{"compound": "low-density a-InGaZnO4 model with ρ = 5.53 g·cm⁻³", "system": "Ga atom (bonded to 4 O; 3.74 Å from the defect) at an O vacancy (charge +2; the missing O was bonded to 1 Ga and 2 Zn; nearest metals Zn at 2.2 Å, Ga at 2.3 Å, Zn at 2.5 Å, Zn at 3.1 Å and Ga at 3.7 Å)", "method": "HSE06 on r2SCAN geometries", "remark": "such values missed their lab check; a learned potential made the glass", "quadrupole interaction constant C_Q of the ⁷¹Ga nucleus [MHz]": 10.9}
{"compound": "amorphous In-Ga-Zn-O (In:Ga:Zn = 1:1:2)", "system": "Ga atom (bonded to 4 O; 3.30 Å from the defect) at interstitial H (charge -1; as a hydroxyl; nearest metals Zn at 2.5 Å, In at 2.6 Å, Zn at 2.6 Å, Zn at 2.9 Å and Zn at 3.0 Å)", "method": "DFT-r2SCAN", "remark": "such values missed their lab check; a learned potential made the glass; it may ionize in a larger cell; metals trap two of the electrons, and in HSE06 such forms are almost never as stable as charge +1; includes a lasting rearrangement of the glass", "quadrupole interaction constant C_Q of the ⁷¹Ga nucleus [MHz]": 8.5, "electric field gradient asymmetry parameter": 0.56}
{"compound": "amorphous Ga-Zn oxide (Ga:Zn = 2:1)", "system": "Ga atom (bonded to 4 O; 3.35 Å from the defect) at an O vacancy (charge 0; the missing O was bonded to 3 Ga; nearest metals Ga at 1.4 Å, Ga at 1.6 Å, Ga at 2.3 Å, Ga at 3.4 Å and Zn at 3.4 Å)", "method": "LAK on r2SCAN geometries", "remark": "such values missed their lab check; a learned potential made the glass", "quadrupole interaction constant C_Q of the ⁷¹Ga nucleus [MHz]": 18.0}
{"compound": "amorphous In-Ga-Zn oxide (In:Ga:Zn = 3:2:1)", "system": "Ga atom (bonded to 5 O; 2.51 Å from the defect) at interstitial H (charge -1; as a hydroxyl; nearest metals Zn at 2.3 Å, Ga at 2.5 Å, In at 2.7 Å, In at 2.7 Å and In at 2.7 Å)", "method": "DFT-r2SCAN", "remark": "such values missed their lab check; a learned potential made the glass; it may ionize in a larger cell; metals trap two of the electrons, and in HSE06 such forms are almost never as stable as charge +1; includes a lasting rearrangement of the glass", "quadrupole interaction constant C_Q of the ⁷¹Ga nucleus [MHz]": 11.8, "electric field gradient asymmetry parameter": 0.86}